Computed values

According to B3LYP-D4/C-PCM, the first intermediate in Si–O bond rupture by aqueous OH⁻ attack on a Si(OH)F2–OSiH3 cluster representing SiO2 (4 further explicit waters, etchant at 1 mol/L, associative path; at this point: adduct) has a Si-O distance (bond to the leaving group) of 1.657 Å.
According to RPBE//r²SCAN+rVV10, the reaction Ni(C2H5)* + F* + Zn(C2H5)2(g) → Ni(C2H5)2* + ZnF(C2H5)(g) at a top Ni atom (originally bonded to 5 F) on NiF2(110) (1.20 nm² cell) (remark: not checked against measurements; electrons also move or pair) has a reaction energy of the ligand's uptake of 1.09 eV.
At the rev-vdW-DF2 level, an adlayer of NO on Al-terminated D023-ZrAl3(110) (1.47 nm² cell) (remark: not checked against measurements; the surface itself rearranges; at best metastable in rev-vdW-DF2) shows a mean adsorption energy per adsorbate (negative if bound) (4.1 per nm²) of -3.04 eV, a mean adsorption energy per adsorbate (negative if bound) (5.4 per nm²) of -2.93 eV and a mean adsorption energy per adsorbate (negative if bound) (7.5 per nm²) of -2.72 eV.
According to r²SCAN ΔSCF, an In atom (with a share of the trapped electrons; neighbours O at 2.05, 2.09 and 2.23 Å; nearest metal Ga at 2.62 Å; 2.1 Å from the defect) at an O vacancy holding one H (charge -1; as H on metal; the missing O was bonded to 2 In, 1 Ga and 1 Zn; nearest metals Ga at 2.1 Å, In at 2.1 Å, Zn at 2.5 Å, In at 2.5 Å and In at 3.6 Å) in amorphous oxide with a metal composition of In:Ga:Zn = 3:2:1 (remark: not checked against measurements; a learned potential made the glass; metals trap two of the electrons, and in HSE06 such forms are almost never as stable as charge +1; includes a lasting rearrangement of the glass; without the cell's charged background, about 0.2 eV higher per unit of positive charge) has a core-level In 3d binding-energy shift (relative to its element's mean in the defect-free film) of -0.12 eV.
At the transition-state theory with Eckart tunneling on PBE0-D3(BJ)//ωB97X-D3(BJ) level, the formation of RuH(CH2CHCH2)2(NH2) from Ru(CH2CHCH2)2 and NH3 by gas-phase oxidative addition (remark: the same calculation in ωB97M-V missed its lab check on rates; may be far slower at low pressure) shows a log10 of the rate constant in cm³ molecule⁻¹ s⁻¹ (100 °C, high-pressure limit) of -16.0, a log10 of the rate constant in cm³ molecule⁻¹ s⁻¹ (200 °C, high-pressure limit) of -15.6, a log10 of the rate constant in cm³ molecule⁻¹ s⁻¹ (300 °C, high-pressure limit) of -15.3 and a log10 of the rate constant in cm³ molecule⁻¹ s⁻¹ (400 °C, high-pressure limit) of -15.0.
According to r²SCAN+rVV10, Hf0.5Zr0.5O2 in the tetragonal P42/nmc phase with 12.5% titanium substitution on the cation sublattice (clamped to the polar phase's (111) plane at +2% biaxial strain, in its own lowest orientation, one quasi-random Hf14Zr14Ti4O64 cell) (remark: the tetragonal cell is distorted, and is tetragonal only on average) has a density of 7.703 g/cm³ and an effective polar phonon frequency of 209 cm-1.
According to B3LYP-D4/C-PCM, the first transition state in the aqueous oxidation of the Ge-Ge bond of Ge(OH)3-GeH3 (a cluster model of germanium) by H2O2 with HF (3 further explicit waters, etchant at 1 mol/L, its parts already together, multistep oxidation; at this point: Ge-O forms, Ge-Ge breaks and 2 H transfers) has a Ge-Ge distance (bond to the leaving group) of 2.937 Å and a magnitude of the imaginary frequency of 54 cm-1.
At the r2SCAN meta-GGA level, a Mn atom occupying a Sc lattice site (MnSc) in ordered Sc0.125Al0.875N (No. 8) (an ordered alloy) shows a Bader charge of the Mn atom (defect charge +2) of 1.69 e, a Bader charge of the Mn atom (defect charge +1) of 1.63 e, a Bader charge of the Mn atom (defect charge 0) of 1.50 e and a Bader charge of the Mn atom (defect charge -1) of 1.27 e.
At the PBEsol on HSE06 geometries level, Tc on Si's site in beta-Si3N4 (P63/m) (charge +2, spin 1/2, about Cs symmetry, nucleus: N with 2 Si at 1.78 to 1.81 Å and 1 Tc at 1.82 Å, 1.82 Å from the atom with the most spin, mean of 2 alike) shows an isotropic ¹⁴N hyperfine coupling a of -2.87 MHz, an axial ¹⁴N hyperfine coupling b (A∥ = a + 2b) of 1.64 MHz, a quadrupole coupling eQVzz/h of ¹⁴N of 0.69 MHz and a net spin on the atom (in its Voronoi cell) of 0.022 electrons.
At the DD-RSH-CAM level, a Re atom occupying a Hf lattice site (ReHf) in ordered Hf0.5Zr0.5O2 (No. 2) (an ordered alloy) shows a distance from the Re atom to its nearest neighbour, O (charge 0) of 1.95 Å, a displacement of the Re atom from the lattice site (charge 0) of 0.25 Å, a distance from the Re atom to its nearest neighbour, O (charge -1) of 2.00 Å, a displacement of the Re atom from the lattice site (charge -1) of 0.22 Å, a distance from the Re atom to its nearest neighbour, O (charge -3) of 2.04 Å and a displacement of the Re atom from the lattice site (charge -3) of 0.65 Å.
According to transition-state theory on r²SCAN+rVV10, the reaction O-Si(OEt)3* + H2O2 → O-Si(OEt)2(OOH)* + EtOH (co-reactant's ligand exchange; following O-H* + Si(OEt)4 → O-Si(OEt)3* + EtOH; the grafted Si is bonded to one O of the surface) on α-cristobalite SiO2(101) surface with 4.9 single silanol groups/nm² (1.63 nm² cell) (remark: this method missed its lab check on barriers; a lower path may exist) has a log10 of the rate constant of crossing the barrier in s⁻¹ (from the adsorbed state, 300 °C) of 2.3 and a log10 of the rate constant of crossing the barrier in s⁻¹ (from the adsorbed state, 400 °C) of 3.8.
At the PBEsol + Landauer transport level, Ni substituting for Al at the Σ5 (310)[001] symmetric tilt grain boundary in θ-CuAl2 (2.2 solute atoms per nm²) (remark: the same calculation in r2SCAN missed its lab check on pure metals' clean boundaries; may include another fault beside the boundary; may not be converged) shows a specific resistance added to the clean boundary's of 0.115 fΩ m², a specific resistance of 0.562 fΩ m², a mean electron reflection probability of 34.9 % and a Landauer conductance per area of 0.6218 ×10¹⁵ S/m².